Computed values

amorphous Si3N4 surface with 4.3 NH2 nm⁻² and 4.3 NH nm⁻², reaction NH2* + butanal → N=C4H8* + H2O, in-plane cell area 1.16 nm²
functional: rev-vdW-DF2//r2SCAN+rVV10
remark: not checked against measurements; its edge-sharing tetrahedra may be unusually reactive; one patch of a glass that a learned potential made; the slab has a lower form
reaction energy from the separated reactants to the adsorbed products: -0.47 eV
reaction energy between isolated reactants and isolated products: 0.08 eV
product desorption energy: 0.55 eV

AsGa (F-43m, #216), Ni interstitial at the Ga-core 30° Shockley partial dislocation, Burgers vector 1/6⟨112⟩, line along ⟨110⟩, glide plane (111), core structure: glide set, with its core atoms paired along the line, one defect per 16.0 Å of line
functional: r²SCAN
nearest-neighbor distance of Ni in bulk, q = 0: 2.39 angstrom
Löwdin charge of Ni in the bulk, charge state 0: 0.48 e
bulk defect relaxation volume (q = 0): 7.4 Å³

bare Ru(0001), ordered monolayer of the phosphonic acid C11H25O3P (R-PO(OH)2 → RPO3H* + ½ H2, R = undecyl), 3.97 molecules per nm², 1 per cell
functional: rev-vdW-DF2
no. of gauche bonds in tails: 0 per cell
average number of molecule–surface bonds: 3 per molecule
average O–Ru bond length (molecule–surface): 2.25 angstrom

a-InGaZnO (In:Ga:Zn = 2:1:2), O atom (neighbours Ga at 1.82 Å (which has 4 O), Zn at 1.88 Å (4 O), In at 2.13 Å (6 O)), defect-free quenched configuration #2, spectral broadening 1 eV, measured ZnO peak used as the energy calibration standard
functional: r2SCAN with half a core hole
remark: such values missed their lab check; a learned potential made the glass
leading-edge position of the O K-edge XAS at σ_abs = 0.25 Mb: 532.35 eV
O K-edge XAS centroid (528–548 eV): 538.99 eV
O K-edge NEXAFS peak position (1st of 2): 534.4 eV
O K-edge absorption peak energy (2nd of 2 peaks): 536.8 eV

amorphous TiO2 with 4.1 OH per nm², reaction O-[C3H9Si]* + MoO2Cl2 → O-MoOCl2(O[C3H9Si])* at a full inhibitor layer of (dimethylamino)trimethylsilane (bound by SiMe3(NMe2) + H* → SiC3H9* + C2H7N; 3.4 per nm²), 1.46 nm² cell
functional: ωB97M-V//r2SCAN+rVV10
remark: not checked against measurements; one patch of a glass that a learned potential made
transition-state energy referenced to the reactants at infinite separation: 0.81 eV
surface reaction barrier starting from the adsorbed state: 1.30 eV
reaction energy from the separated reactants to the adsorbed products: -0.52 eV

gas-phase dissociative ionization e⁻ + Cu(acac)(OH2) → Cu(OH2) + acac⁺ (rearranged) + 2 e⁻, acac: acetylacetonato
functional: PBE0-D3(BJ)//ωB97X-D3(BJ)
remark: not checked against measurements
thermodynamic threshold (T = 0 K): 12.10 eV

dimer-reconstructed Si(100)-(2×1) surface with each dimer atom capped by one Cl, etch step (*Si)SiCl3 + HCl(g) → *SiH + SiCl4(g) (HCl breaking the last Si-Si back bond; once the site has reacted with 2 Cl2; Ge in place of one of the site's Si neighbours), 1.18 nm² slab cell
functional: r2SCAN+rVV10
remark: includes the strain of a crowded layer; other bonds change too
ΔZPE of reaction (separated reactants → separated products): 0.06 eV

3C-SiC (F-43m), O on C's site next to a vacancy of C, 3C polytype, charge +1, spin 1/2, about Cs symmetry, nucleus: C with 4 Si at 1.87 to 2.02 Å, 3.42 Å from the atom with the most spin, mean of 2 alike
functional: r2SCAN on HSE06 geometries
remark: in a test radical the isotropic part was over 25% off the all-electron value
isotropic ¹³C hyperfine coupling constant: 44.2 MHz
dipolar ¹³C hyperfine coupling constant T (A∥ = a_iso + 2T): 4.90 MHz